First-principles data

1. Y2ZrN2S2 in P2/c: r2SCAN+rVV10 magnetic moment 0.00 μ_B/atom